When interstitial H near the interface of orthorhombic Hf0.5Zr0.5O2(100) on amorphous SiO2 (4.0 Å into the orthorhombic Hf0.5Zr0.5O2 from interface 2, bonded to 1 O at charge +1, bonded to 2 Hf + 1 Zr at charge -1) is calculated with HISS (remark: one site in one model; the same calculation in HSE06 missed its lab check), the trap level E_t(+1/-1) referenced to E_V of orthorhombic Hf0.5Zr0.5O2 is 4.61 eV.